## BiGaPd₂ in Pmmn
r2SCAN results
Pd-4d N(EF) per eV per Pd atom: 0.21
Ga-4s N(EF) per eV per Ga atom: 0.089
Ga-4p N(EF) per eV per Ga atom: 0.35
Bi-6s N(EF) per eV per Bi atom: 0.060
Bi-6p N(EF) per eV per Bi atom: 0.48

## Al₂Ga₄Sn in P1̄
r2SCAN results
Ga-4s N(EF) per eV per Ga atom: 0.089
Ga-4p N(EF) per eV per Ga atom: 0.26
Al-3p N(EF) per eV per Al atom: 0.21
Sn-5s N(EF) per eV per Sn atom: 0.091
Sn-5p N(EF) per eV per Sn atom: 0.38

## AlSn₂Y₂ in P4/mbm
r2SCAN results
Y-4d N(EF) per eV per Y atom: 0.62
Al-3p N(EF) per eV per Al atom: 0.19
Sn-5s N(EF) per eV per Sn atom: 0.076
Sn-5p N(EF) per eV per Sn atom: 0.28

## Ag₂Al₇Y₃ in R3̄m
r2SCAN results
Y-4d N(EF) per eV per Y atom: 0.76
Ag-4d N(EF) per eV per Ag atom: 0.037
Al-3p N(EF) per eV per Al atom: 0.20